Computed values

As1 Bi1 Nb2 S4 (#164) | PET-OMat-S (machine-learned potential) | energy of formation -0.7 eV per atom
Fe4CoB2Si (I4/mcm) | DFT-PBE | energy of formation -0.3 eV per atom